Computed values

Rh₂CoFe₄Mn [P4/mmm] by r2SCAN meta-GGA → E_f -0.23 eV/atom